DFT results

[HSE06@PBE] SiGe in P1, neutral Ge-on-Si antisite defect (site 6 of 6), simulation box of 48 atoms: computed widest band gap in the vicinity of the Fermi level = 1.184 eV, computed gap between the highest occupied and lowest unoccupied levels = 1.184 eV [observed: Si0.5Ge0.5 (alloy, amorphous): optical gap 1.45 eV (film, hydrogenated a-Si,Ge:H, about 50 at.% Ge, glow discharge, Tauc plot)]